Simulation summary

With HISS, we obtain for a Si dangling bond (backed by two Si and one O) with P in place of the Si near the interface of HfSiO4 on Si(001) (0.7 Å into the Si from interface 1, the upper (001) face of Si against HfSiO4) (remark: one site in one model; not checked against measurements) a passivation reaction energy (negative if exothermic) exchanging atoms with black P and Si (Fermi level at mid-gap of Si) of -0.52 eV.